Crystal	Space group	System	Method	Volume per atom [Å^3/atom]
Sn2Si3CGe4	R3m	at 4 GPa	PBEsol	20.6